PBEsol on HSE06 geometries predicts that the Ba–vacancy complex (Ba_Hf–V_O) in monoclinic HfO2 (P2_1/c) (charge -3, spin 1/2, on the O site with 3 Hf at a mean 2.08 Å, about C1 symmetry, nucleus: Hf with 6 O at 2.15 to 2.41 Å, with the most spin) (remark: hardly checked against measurements for such a metal; the orbital term is left out, and may be large; the isotropic part lacks core polarization) has an A_iso(¹⁷⁷Hf) of 148 MHz and a ¹⁷⁷Hf anisotropic hyperfine parameter b (A∥ = a + 2b) of -8.94 MHz.